Calculated properties

Compound; Space group; Functional; Result
Hf2Pt2Au; P4/mbm; DFT (r2SCAN); "Vzz at the Hf nucleus 21.2 ×10²¹ V/m²; asymmetry parameter of the electric field gradient at Hf 0.54; magnitude of the Hf quadrupole coupling constant 1730 MHz; maximum hafnium nuclear quadrupole resonance (NQR) frequency 360 MHz; Vzz at the Pt nucleus 25.8 ×10²¹ V/m²; asymmetry parameter of the electric field gradient at Pt 0.35"
TbIr3B2; #191; DFT (r2SCAN); "Vzz at the Ir nucleus 16.0 ×10²¹ V/m²; asymmetry parameter of the electric field gradient at Ir 0.46; magnitude of the Ir quadrupole coupling constant 316 MHz; maximum iridium nuclear quadrupole resonance (NQR) frequency 163 MHz; Vzz at the B nucleus -0.30 ×10²¹ V/m²"
CsNaAu; I4/mmm; DFT (r2SCAN); "Vzz at the Au nucleus -3.33 ×10²¹ V/m²; asymmetry parameter of the electric field gradient at Au 0.00; magnitude of the Au quadrupole coupling constant 44.1 MHz; maximum gold nuclear quadrupole resonance (NQR) frequency 22.0 MHz"
AuIn2Se4; #82; r²SCAN+rVV10; "Vzz at the Au nucleus -1.53 ×10²¹ V/m²; asymmetry parameter of the electric field gradient at Au 0.00; magnitude of the Au quadrupole coupling constant 20.2 MHz; maximum gold nuclear quadrupole resonance (NQR) frequency 10.1 MHz"
Hf2ZrPtAu2Al3; Amm2; DFT (r2SCAN); "Vzz at the Pt nucleus -9.49 ×10²¹ V/m²; asymmetry parameter of the electric field gradient at Pt 0.07; Vzz at the Au nucleus -16.2 ×10²¹ V/m²; asymmetry parameter of the electric field gradient at Au 0.12"
RbAu3Se2; #164; r²SCAN+rVV10; "Vzz at the Au nucleus -37.7 ×10²¹ V/m²; asymmetry parameter of the electric field gradient at Au 0.13"
Sr2GaIrO6; #14; DFT (r2SCAN); "Vzz at the Ir nucleus 21.6 ×10²¹ V/m²; asymmetry parameter of the electric field gradient at Ir 0.27; magnitude of the Ir quadrupole coupling constant 426 MHz; maximum iridium nuclear quadrupole resonance (NQR) frequency 216 MHz"
Ca2AuZnSn2; #187; DFT (r2SCAN); "Vzz at the Au nucleus 31.7 ×10²¹ V/m²; asymmetry parameter of the electric field gradient at Au 0.00"